Computed values

rSCAN gives tetragonal HfCu intermetallic [P4/nmm, no. 129] a volume per atom of 17 Å³ per atom.
SevenNet-0 (machine-learned potential) predicts that hexagonal CaRu2Ni3 intermetallic [P6/mmm, no. 191] has a volume per atom of 15 Å³ per atom.
r2SCAN gives YLu [P-3m1] (2 + 2 superlattice) a formation energy of 0.0 eV per atom.
PBEsol gives rhombohedral RuPtCoNi2Al3 [R3m, no. 160] (1:1 superlattice) a volumetric mass density of 9.217 g/cc, a mean nearest-neighbour distance of 2.488 angstrom, a cell length a of 4.117 angstrom, a c lattice constant of 20.38 angstrom, a mean bond length at the Ru site for 8-fold coordination of 2.496 angstrom and a mean bond length at the Pt site for 8-fold coordination of 2.565 angstrom.